Calculated properties

Rb₂TiO₃ (rubidium titanium oxide) [Cmce] / r2SCAN / wavenumber of the most intense infrared band: 667 cm^-1 / IIR of the strongest band: 1128 km/mol / total IR intensity: 3567 km/mol / highest LO frequency of the IR-active modes: 860 cm^-1
BaV2SiO8 [P-3] / r2SCAN / wavenumber of the most intense infrared band: 852 cm^-1 / IIR of the strongest band: 4661 km/mol / total IR intensity: 12824 km/mol / highest LO frequency of the IR-active modes: 1008 cm^-1
Na₂DyMoO₈P [Ibca] / r2SCAN / upper limit of the phonon spectrum: 1153 cm^-1
RbGeIO6 [P312], holes / HSE06 + SOC (remark: The holes are so heavy that they may hop rather than move in bands, which the calculation assumes) / peak thermoelectric power factor per relaxation time at room temperature: 11 ×10¹⁰ W/(m K² s) / peak thermoelectric power factor per relaxation time at 600 K: 9.7 ×10¹⁰ W/(m K² s) / peak thermoelectric power factor per relaxation time at 900 K: 8.9 ×10¹⁰ W/(m K² s)
Sr₃B₆O₁₁F₂ [P2₁], positive charge carriers (holes) / HSE06 + SOC (remark: The holes are so heavy that they may hop rather than move in bands, which the calculation assumes) / S at carrier concentration 1e+18 cm⁻³ and T = 300 K: 754 μV/K / S at carrier concentration 1e+19 cm⁻³ and T = 300 K: 556 μV/K / S at carrier concentration 1e+20 cm⁻³ and T = 300 K: 357 μV/K / S at carrier concentration 1e+21 cm⁻³ and T = 300 K: 152 μV/K
Cs2NaErF6 [Fm-3m], electrons / r²SCAN + SOC / peak thermoelectric power factor per relaxation time at room temperature: 2.8 ×10¹⁰ W/(m K² s) / peak thermoelectric power factor per relaxation time at 600 K: 7.7 ×10¹⁰ W/(m K² s) / peak thermoelectric power factor per relaxation time at 900 K: 14 ×10¹⁰ W/(m K² s)
CaCuMg14O16 [Pmmm] / r2SCAN / upper limit of the phonon spectrum: 720 cm^-1 / highest LO phonon frequency at Γ: 706 cm^-1 / phonon band centre: 379 cm^-1 / Debye temperature from the mean phonon frequency: 728 K / largest phonon DOS gap: 8 cm^-1 / ZPE: 70.5 meV per atom
BiGeF5 [P1] / r2SCAN (remark: signs depend on the cell's orientation) / nonlinear optical coefficient d33: -2.07 pm/V / nonlinear optical coefficient d13: 1.61 pm/V / nonlinear optical coefficient d14: 0.91 pm/V / nonlinear optical coefficient d22: 0.88 pm/V / nonlinear optical coefficient d31: -0.73 pm/V / nonlinear optical coefficient d12: 0.46 pm/V